compound; method; nearest-neighbor Al-Al distance (shortest) [Å]
Σ41 (910)[001] symmetric tilt grain boundary in fcc Al; r2SCAN; 2.61